According to ωB97X-D3(BJ), gaseous FeCpMe(CO)2 (name: dicarbonyl(cyclopentadienyl)(methyl)iron) has a Hirshfeld charge of the iron atom of 0.04 e, a Cp ligand charge (Hirshfeld) of 0.09 e, a total Hirshfeld charge of the methyl group of -0.14 e and a Hirshfeld charge per carbonyl ligand of 0.00 e.
According to r²SCAN, an extra Cl atom in amorphous TiSi (mean over cells) (remark: not checked against measurements; a site's energy may be too low, if the glass itself settled; a most stable site has a host atom moved to another place, and a lower one may have been missed; one hop may have a higher saddle; a saddle's energy may be too low, if the glass itself settled; an unconverged hop may be higher; a learned potential made the glass) has a ZPE correction to the diffusion activation energy of -0.01 eV.
According to DD-PBE0 on HSE06 geometries, a B vacancy next to substitutional C on the N site ($\mathrm{V_{B}}$–$\mathrm{C_{N}}$) in c-BN (0 charge state, spin-1, near-C_3v symmetry) (remark: such values missed their lab check; not corrected for spin contamination) has an axial ZFS D$_{SS}$ from the spin-spin interaction alone of 4728 MHz and a magnitude of the zero-field splitting parameter E (spin-spin contribution only) of 0.00 MHz.
At the HSE06-D3(BJ)//r2SCAN+rVV10 level, the reaction O-SiCl3* + H2O + pyridine → O-SiCl2(OH)* + pyridine·HCl (co-reactant's ligand exchange; following O-H* + SiCl4 → O-SiCl3* + HCl; the grafted Si is bonded to one O of the surface) on α-cristobalite SiO2(101) with 4.9 single silanols per nm² (1.63 nm² cell) (remark: r2SCAN+rVV10 missed its lab check on barriers; a higher saddle may lie on the way; the saddle covers only a later part of the step) shows an activation energy E$_{a}$ measured from the adsorbed state of 0.25 eV, an energy of the transition state with respect to the infinitely separated reactants of -1.51 eV and a maximum rise in energy from any state to a later one on the full reaction and desorption profile of 1.52 eV.
According to LAK on r2SCAN geometries, an O atom (bonded to 1 In and 2 Ga; 2.49 Å from the defect) at interstitial H (charge -1; as a hydroxyl; nearest metals Ga at 2.5 Å, Ga at 2.6 Å, In at 2.7 Å, In at 3.2 Å and Ga at 3.2 Å) in amorphous In-Ga-O with In:Ga = 1:2 (remark: such values missed their lab check; a learned potential made the glass; metals trap two of the electrons, and in HSE06 such forms are almost never as stable as charge +1) has a C_Q (e²qQ/h) of ¹⁷O of 4.74 MHz.
At the ωB97M-V/SMD//B3LYP-D4 level, the aqueous cleavage of the Si-O bond of Si(OH)-O at a corner of the cube Si8O12, whose other corners bear H (a cluster model of SiO2) by water (helped by H3PO4) (explicit solvation by 3 further H2O, 1 mol dm⁻³ etchant, by an associative mechanism) (remark: this method missed its lab check) shows a gas-phase electronic contribution to ΔG‡ at 25 °C of -28.6 kJ mol⁻¹, a contribution of implicit solvation to the free energy of activation at 25 °C of 64.1 kJ mol⁻¹, a vibrational zero-point term in the activation Gibbs energy at T = 25 °C of -1.5 kJ mol⁻¹, a finite-temperature enthalpy correction to the Gibbs free energy barrier (without ZPVE) at 25 °C of -2.2 kJ mol⁻¹ and a contribution of the entropy of activation to ΔG‡ at 25 °C (−TΔS‡) of 64.3 kJ mol⁻¹.
At the HSE06 on r2SCAN geometries level, an O atom (bonded to 4 In; 3.97 Å from the defect) at an O vacancy (charge +2; the missing O was bonded to 4 In; nearest metals In at 2.2 Å, In at 2.4 Å, In at 2.5 Å, In at 2.8 Å and Zn at 3.3 Å) in amorphous In-Ga-Zn oxide (In:Ga:Zn = 3:1:1) (remark: such values missed their lab check; a learned potential made the glass; includes a lasting rearrangement of the glass) shows a C_Q (e²qQ/h) of ¹⁷O of -2.07 MHz.
According to r2SCAN+rVV10, the band of the antisymmetric Si-Cl stretch of Cl bonded to Hf and Si (one mode per cell) at the reacting site after the step O-H* + Si(nPr)Cl3 → O-Si(nPr)Cl2* + HCl on hydroxylated m-HfO$_{2}$($\bar{1}$11) with 2.3 terminal and 2.3 bridging OH groups per nm² (lateral cell size 1.3 nm²) (remark: such values missed their lab check in r2SCAN+rVV10; the product may have lower forms) has a harmonic wavenumber of 305 cm⁻¹ and a harmonic frequency with H replaced by D of 292 cm⁻¹.
At the r²SCAN level, S at an interstitial site ($\mathrm{S_{i}}$) in molybdenum silicide Mo$_{3}$Si (#223) (a further low-energy site, S surrounded by 1 Si and 4 Mo, offset 1.33 Å from the closest undisplaced Si position) (remark: rough, from a coarse k-mesh) shows a defect relaxation volume of 19.7 Å3.
According to LAK on r2SCAN geometries, an O atom (bonded to 3 Ga at 1.85 to 2.00 Å) in amorphous In-Ga oxide (In:Ga = 1:5) (defect-free, quenched sample 6) (remark: such values missed their lab check; a learned potential made the glass) has a C_Q (e²qQ/h) of ¹⁷O of 5.31 MHz.
At the r²SCAN level, a Ga atom (bonded to 4 O; 2.85 Å from the defect) at an O vacancy (charge +2; the missing O was bonded to 2 Ga and 1 Zn; nearest metals Zn at 2.3 Å, Ga at 2.9 Å, Ga at 2.9 Å, Zn at 3.0 Å and Zn at 3.2 Å) in amorphous Ga-Zn-O with Ga:Zn = 1:5 (remark: not checked against measurements; a learned potential made the glass; includes a lasting rearrangement of the glass; without the cell's charged background, about 0.2 eV higher per unit of positive charge; with the core hole its sign may differ) shows a Ga 1s binding energy shift in the initial-state approximation, relative to the Ga mean in the pristine film of 0.67 eV and an initial-state chemical shift of the Ga 1s XPS binding energy from the same atom's defect-free value of 0.65 eV.
At the r2SCAN ΔSCF on r2SCAN+rVV10 geometries level, a surface O atom (bonded to H and In, and to Si of the adsorbate; 0.8 Å above the adsorbate-free surface's top heavy atom) beside the adsorbed product of the step O-H* + Si2Cl6 → O-Si(SiCl3)Cl2* + HCl (SiCl3 = trichlorosilyl) on hydroxyl-terminated bixbyite In$_{2}$O$_{3}$(111) with 3.4 bridging OH groups per square nanometer (surface coverage 0.56 nm⁻²) (remark: its lab check passed, but had no case like this; the product may have lower forms) shows an O 1s core-level binding energy (CLBE, from the surface's pre-adsorption vacuum level, aligned to one measured peak) of 536.44 eV, an O 1s core-level shift with respect to the substrate line of 2.57 eV, a ΔBE_initial(O 1s) vs. substrate peak of 1.23 eV and a final-state contribution to the O 1s core-level shift relative to the substrate peak of 1.34 eV.
According to ωB97M-V/SMD//B3LYP-D4, the aqueous cleavage of the Si-B bond of SiF3-BH3⁻ (a cluster model of boron-doped silicon) by HF2⁻ (3 further explicit waters, etchant at 1 mol/L, associative path) (remark: this method missed its lab check; the change with temperature is unreliable; continuum solvation is poor at so high a charge) has a ΔG‡ at 80 °C (maximum rise in G from the reactants or any prior minimum) of 116.6 kJ mol⁻¹ and a common logarithm of the transition-state theory (TST) rate per bond per second in 1 molar etchant at 80 °C of -4.4.
At the LC-ωPBE-D3(BJ)/SMD//B3LYP-D4 level, the Ge-Ge bond oxidation of Ge(OH)$_{3}$-GeH$_{3}$ (germanium cluster model) by peracetic acid with HF in aqueous solution (3 extra waters included explicitly, relative to the preassociated etchant at 1 M, multistep oxidation path) (remark: this method missed its lab check) shows a ΔG(INT3, adduct) vs. separated reactants at 25 °C of 57.4 kJ mol⁻¹, a Gibbs energy of the fourth transition state relative to the separated reactants (Ge-O forms, Ge-Ge breaks, O-O breaks and H transfer, 25 °C) of 123.3 kJ/mol and a Gibbs free energy change from the separated reactants to the product complex at 25 °C of -363.9 kJ mol⁻¹.
At the HSE06 on r2SCAN+rVV10 geometries level, the tetragonal (P42/nmc) phase of Hf$_{0.5}$Zr$_{0.5}$O$_{2}$ doped with Sr on 6.25% of cation sites, with 3.12% of the O sites vacant for charge compensation (coherent with the (001) plane of the polar phase at -2% biaxial strain, in its own most stable orientation, one SQS supercell (Hf$_{15}$Zr$_{15}$Sr$_{2}$O$_{62}$)) (remark: the same calculation in r2SCAN+rVV10 missed its lab check; the tetragonal cell is distorted, and is tetragonal only on average) shows a film energy relative to the polar orthorhombic phase (Pca2_1) film of -24.6 meV per formula unit.
According to LAK with a full core hole on r2SCAN geometries, an O atom (neighbours In at 2.05 Å (which has 5 O), In at 2.11 Å (6 O), In at 2.12 Å (6 O)) in amorphous In-Zn-O with In:Zn = 5:1 (defect-free quenched configuration #1, spectral broadening 1 eV, measured ZnO peak used as the energy calibration standard) (remark: such values missed their lab check; a learned potential made the glass) has an E$_{onset}$ (O K-edge, σ = 0.25 Mb) of 531.31 eV, an O K-edge XAS intensity-weighted average energy (IWAE, 528–548 eV) of 538.16 eV, a 1st peak energy in O K-XANES (of 2 peaks) of 533.9 eV and an energy of the 2nd of 2 peaks in the O K-edge XANES of 538.4 eV.
According to r2SCAN+rVV10, a 3-atom Co cluster on bare RuAl(110) (lowest form found, unreacted with the surface) (remark: this method missed its lab check; the program warned about an electronic state; the slab's magnetism may be an artefact) has a binding energy per atom relative to isolated adatoms (positive = bound) of 0.15 eV, a ΔE for detaching one adatom to infinite separation on the surface of 0.49 eV and an E$_{b}$ = (E$_{slab}$ + n E$_{atom}$ − E$_{cluster}$/slab)/n of 4.15 eV.
At the HSE06 ΔSCF on r2SCAN+rVV10 geometries level, a surface Al atom (bonded to 3 O, and to C of the adsorbate; 0.3 Å below the adsorbate-free surface's top heavy atom) beside intact adsorbed CO on bare, unpassivated amorphous Al$_{2}$O$_{3}$ (surface coverage 0.90 nm⁻²) (remark: one small patch, and a learned potential made the glass) shows an Al 2p3/2 core-level shift with respect to the substrate line of -0.21 eV.
According to r2SCAN+rVV10//rev-vdW-DF2, the reaction Ti(CH3)Cl* → TiCl* + CH3* on Si/Ti-terminated C54-TiSi2(131) (axes a < b < c) (remark: the same calculation in rev-vdW-DF2 missed its lab check; the surface itself rearranges) has a forward barrier E$_{a}$,fwd, referenced to the adsorbed reactant of 1.15 eV.
At the RPBE on r2SCAN geometries level, substitutional Cd on the Ta site ($\mathrm{Cd_{Ta}}$) in tantalum aluminum carbide Ta$_{2}$AlC (#194) (remark: not checked against measurements) shows a defect formation energy of dissolved Cd, chemical potentials fixed by bulk Cd and bulk Ta of 3.32 eV.
At the PBE0-D3(BJ)//ωB97X-D3(BJ) level, the reactant complex of the gas-phase abstraction Cu(Me-amd) + OH → Cu(CH3NC(CH3)NCH2) + H2O (doublet; Me-amd: N,N'-dimethylacetamidinate) (remark: not checked against measurements) shows an enthalpy relative to the separated reactants at 298 K of -290.3 kJ mol⁻¹.
At the r²SCAN level, an O atom (bonded to 2 In and 2 Zn; 2.73 Å from the defect) at interstitial H (charge +1; as a hydroxyl; nearest metals In at 2.6 Å, In at 2.7 Å, In at 2.8 Å, In at 2.9 Å and In at 3.0 Å) in amorphous In-Zn oxide (In:Zn = 2:1) (remark: such values missed their lab check; a learned potential made the glass) shows a C_Q (e²qQ/h) of ¹⁷O of -2.05 MHz and an electric-field-gradient (EFG) asymmetry η of 0.39.
At the r²SCAN level, a regular Hf-O bond near the interface of orthorhombic Hf$_{0.5}$Zr$_{0.5}$O$_{2}$(100) on amorphous SiO$_{2}$ (0.2 Å into the orthorhombic Hf0.5Zr0.5O2 from interface 1, total charge 0, reaction: among the atoms of Hf-O + HF, a step that breaks Zr-O, Hf-O, Hf-O, Hf-O, Si-O and F-H and forms Zr-O, Hf-O, Hf-O, Si-F and O-H) (remark: one path at one site in one model; an end point may not be fully relaxed; the path dips below its end; not checked against measurements) shows a formation energy of the final state from the neutral site and gas-phase HF of -0.53 eV.
According to HSE06, a Si vacancy near the interface of nitrided SiO2 on Si(110) (site with 4 bonded Si neighbours, 2.7 Å into Si from interface 1) (remark: one site in one model; its rebonding leaves an atom further out short of a bond) has a total spin magnetic moment (q = +1) of 1 μB, a shortest Si–Si internuclear distance across the vacancy with defect charge q = +1 of 2.36 Å and a Hirshfeld spin moment of the Si atom carrying the most spin, charge state +1 of 0.46 μB.
According to PBE0-D3(BJ)//ωB97X-D3(BJ), the gas-phase abstraction Hf(N(CH3)2)3Cp + OH → Hf(CH3NCH2)(N(CH3)2)2Cp + H2O (remark: the same calculation in ωB97M-V missed its lab check on transition metals' reaction enthalpies) has a heat of reaction ΔH at 298 K of -122.2 kJ mol⁻¹.
At the LDA level, polar orthorhombic (Pca21) HfO$_{2}$ with Pr on 18.8% of the cation sites and compensating vacancies on 4.69% of the O sites (zero pressure, one Hf$_{26}$Pr$_{6}$O$_{61}$ SQS) (remark: the polar phase is strongly distorted) shows a mean static k value at fixed strain of 22.9, a static dielectric constant along the long a axis at fixed strain of 21.7, a low-frequency dielectric constant along [010], clamped cell of 23.7 and a clamped static relative permittivity along the polar axis c of 23.3.
According to LAK ΔSCF on r2SCAN geometries, an O atom (bonded to 1 Hf at 1.97 Å and 2 Mo at 1.98 to 2.08 Å; 3.0 Å from the defect's centre; 1.3 Å outside the electrode's outer plane) at interstitial O (3.8 Å into the monoclinic HfO2(010) from the electrode's outer plane) in a stack of monoclinic HfO2(010) between Mo(110) electrodes with 5.6 more O per nm² (remark: atoms' shifts narrowly missed their lab check; one small model of the interface; includes a wider rearrangement of the stack; atoms move off their sites; the shift's zero is unsure by a few tenths of an eV) has an O 1s XPS chemical shift relative to the average binding energy 3–5.5 Å from the metal electrode in defect-free monoclinic HfO$_{2}$(010) of -0.69 eV.
According to r2SCAN on HSE06 geometries, vanadium (V, which isn't a vacancy) on Zr's site in monoclinic ZrO2 (P21/c) (charge -1, spin 1, about C1 symmetry, nucleus: V with 7 O at 2.02 to 2.33 Å, part of the defect and with the most spin) (remark: transition-metal guests' couplings missed their lab check; the orbital term is left out, and may be large) has a ⁵¹V isotropic HFCC of -112 MHz and a dipolar ⁵¹V hyperfine coupling T (A∥ = a$_{iso}$ + 2T) of 21.1 MHz.
At the r²SCAN level, substitutional Nb on the Ni site ($\mathrm{Nb_{Ni}}$) in nickel silicide NiSi$_{2}$ (#225) (remark: not checked against measurements) shows a defect formation energy of dissolved Nb, chemical potentials fixed by bulk Nb and bulk Ni of 2.91 eV.
According to r²SCAN, Bi substituting for P at the P core of a 30° Shockley partial in indium phosphide InP (#216) (Burgers vector 1/6⟨112⟩, line along ⟨110⟩, glide plane (111), core structure: glide set, with its core atoms paired along the line, one defect per 16.7 Å of line) (remark: this method missed its lab check in Si) has an E$_{b}$ to the dislocation (q = 0, E$_{b}$ > 0 attractive) of 0.35 eV.
According to PBEsol on HSE06 geometries, Ca on Ga's site next to Mn on Ga's site in wurtzite GaN (P63mc) (charge -1, spin 2, about Cs symmetry, nucleus: Ga with 4 N at 1.94 to 1.95 Å, 3.14 Å from the atom with the most spin, mean of 2 alike) (remark: the isotropic part lacks core polarization) has an isotropic hf interaction constant a of ⁶⁹Ga of 18.4 MHz and an axial hyperfine coupling constant b of ⁶⁹Ga (with A∥ = a + 2b) of 0.94 MHz.
At the PBE0-D3(BJ)/SMD//B3LYP-D4 level, the cleavage by HF of the Si–N bond of Si(SiH$_{3}$)$_{2}$(NH$_{2}$)–NHSiH$_{3}$, a silicon-rich silicon nitride cluster, in aqueous medium (explicit solvation by 3 further H2O, 1 mol dm⁻³ etchant, by an associative mechanism) (remark: this method missed its lab check) shows a Gibbs energy change ΔG for forming the prereaction complex from the separated reactants at 25 °C of 2.8 kJ mol⁻¹, a Gibbs free energy change at 25 °C from the separated reactants to transition state 1 (Si-F bond-forming step) of 21.8 kJ mol⁻¹, a G(first intermediate, adduct) − G(separated reactants) at 25 °C of -25.9 kJ mol⁻¹, a TS2 free energy vs. free reactants (2 H transfers, 25 °C) of 35.9 kJ mol⁻¹, a G(INT2, adduct) − G(separated reactants) at 25 °C of 3.3 kJ mol⁻¹ and a Gibbs free energy change from the separated reactants to the product complex at 25 °C of -51.0 kJ mol⁻¹.